crystal, case, theory, remark, result
an O vacancy near the interface of amorphous Al2O3 on amorphous InGaZn4O7, 0.4 Å into the amorphous Al2O3 from interface 2, HSE, one site in one model; one charge is only metastable; the defect moves or rebonds away from this site; a lower state of another sort isn't counted; an unsure charge correction; a lower structure may be missing; this method missed its lab check, transition level above valence band of amorphous InGaZn4O7 (+2/+1) 4.47 eV; transition level above valence band of amorphous InGaZn4O7 (+2/0) 3.44 eV
O vacancy with added S near the amorphous HfO2/amorphous InGaZn4O7 interface, "depth in a-HfO2 = 0.2 Å, relative to interface 1", HSE, one site in one model; one charge is only metastable; the defect moves or rebonds away from this site; includes a wider rearrangement of the stack; its depth differs with its charge; this method missed its lab check, transition level above valence band of amorphous InGaZn4O7 (+4/+3) 3.20 eV